Computed values

We ran HSE06 on the Mg_Zn–O_i pair in GaInO4Zn (P2/m) (Ga and Zn ordered in rows, charge +1, spin 1/2, about Cs symmetry, nucleus: Zn with 4 O at 1.98 to 2.00 Å, 3.08 Å from the atom with the most spin, mean of 2 alike) (remark: the isotropic part lacks core polarization) and found that its smallest-magnitude principal value of the ⁶⁷Zn hyperfine tensor is -0.37 MHz, its ⁶⁷Zn principal hyperfine coupling constant (intermediate in magnitude) is -0.66 MHz and its largest-magnitude principal value of the ⁶⁷Zn hyperfine tensor is -0.69 MHz. When [Ta(C4H5NO4)(OH)3] (solvent: water) (octahedral, singlet, ligand bound by 1 amine N and 2 carboxyl O; ligand, in any protonation state: iminodiacetate) is calculated with ωB97M-V/SMD//B3LYP-D4 with 12 explicit outer waters, the net intrinsic atomic orbital charge of the outer-sphere water molecules is 0.09 e.